Computed values

We ran DFT (r2SCAN) on tetragonal intermetallic Zr<sub>6</sub>Rh<sub>2</sub>Ga in #140 (ISPIN = 1) and found that its average volume per atom is 20 Å3/atom.

We ran DFT (PBE) on Zr5ZnSn3 in P63/mcm and found that its average volume per atom is 21 Å3/atom.